| crystal | symmetry | system | functional | remark | maximum atomic displacement in the host lattice [angstrom] |
|---|---|---|---|---|---|
| ScV$_2$B$_6$ | P6/mmm | neutral boron self-interstitial, calculated in a cell of 27 atoms | r2SCAN | - | 0.349 |
| Ti$_2$NbCo$_2$Al$_3$ | Pmm2 | neutral nitrogen interstitial, calculated in a cell of 32 atoms | r2SCAN | doubtful | 0.122 |
| LaNiSb$_2$ | P4/nmm | neutral antimony self-interstitial, calculated in a cell of 32 atoms | r2SCAN | - | 0.947 |
| HfNb$_2$IrO$_8$ | Cmmm | neutral oxygen self-interstitial, calculated in a cell of 24 atoms | r2SCAN | - | 1.144 |
| Mg$_3$AgCu$_2$ | P4/mmm | neutral carbon interstitial, calculated in a cell of 24 atoms | r2SCAN | - | 0.299 |
| Y$_5$AgCu$_2$ | I4/mcm | neutral carbon interstitial, calculated in a cell of 32 atoms | r2SCAN | - | 0.353 |
| RbMgBiCl$_6$ | P312 | neutral argon interstitial, calculated in a cell of 27 atoms | r2SCAN | - | 0.699 |
| Ca$_3$RuO$_6$ | R$\bar{3}$ | neutral missing oxygen atom (site 1 of 2), calculated in a cell of 40 atoms | r2SCAN | - | 0.741 |
| AuBe5-type UNi$_5$ | - | neutral hydrogen interstitial, calculated in a cell of 24 atoms | r2SCAN | - | 0.219 |
| Ta3WC3 | R3m | neutral W interstitial, 28-atom cell | r2SCAN | - | 0.282 |
| Sr$_2$ZnAsBi | Cmc2$_1$ | neutral missing strontium atom (10-fold site), calculated in a cell of 30 atoms | r2SCAN | - | 0.351 |
| PbFCl-type EuOCl | P4/nmm | neutral Eu interstitial, 24-atom cell | PBEsol | - | 0.561 |